Simulation summary

SiH3(NMe2) adsorbed on bare β-Si3N4(10-10), coverage 0.76 per nm², reacted: split into SiC2H8N (on N) and H (on Si), 1 Si-H bond opened by ωB97M-V//r²SCAN+rVV10 (remark: not checked against measurements; other products may be lower) → reactive adsorption energy from the gas (negative if exothermic) -4.44 eV